Q: What does r2SCAN ΔSCF on r2SCAN+rVV10 geometries give for a B atom (in B2H5; bonded to 3 H and B, and to 3 Cu of the surface) of the adsorbed product of the step B2H6 → H* + B2H5* (B2H6 dissociates at its B-H bond) on adsorbate-free Cu(111) (coverage 1.14 × 10¹⁴ cm⁻²) (remark: its lab check passed, but had no case like this; the product may have lower forms)?
A: The BE(B 1s) relative to the Fermi edge with single-line experimental calibration is 189.56 eV.

Q: What does PBEsol ΔSCF on r2SCAN+rVV10 geometries give for a B atom (in BCl2; bonded to 2 Cl, and to 2 O of the surface) of reacted BCl3 (split into BCl2 (on Ga and O) and Cl (on Ga)) on bare β-Ga2O3(010) (coverage 0.73 per nm²) (remark: its lab check passed, but had no case like this; the surface is metastable, as it has a lower form; other products may be lower)?
A: The B 1s core-level binding energy (CLBE, from the surface's pre-adsorption vacuum level, aligned to one measured peak) is 199.27 eV.

Q: What does r2SCAN ΔSCF on r2SCAN+rVV10 geometries give for a B atom (bonded to 3 F, and to As of the surface) of intact adsorbed BF3 on clean (110) surface of GaAs (coverage 0.74 × 10¹⁴ cm⁻²) (remark: its lab check passed, but had no case like this)?
A: The B 1s core-level binding energy (CLBE, from the surface's pre-adsorption vacuum level, aligned to one measured peak) is 198.18 eV.